the study of doping limits (r2SCAN, against HSE06's band edges) gives the bismuth copper magnesium oxide BiCu3Mg2O6 [C2/m] a p-type doping limit above the valence-band top of -0.03 eV and a n-type doping limit below the conduction-band bottom of -0.50 eV. r2SCAN predicts that the (111) facet of intermetallic Pd5Cu2Ga [P4/mmm] has a work function of 4.72 eV.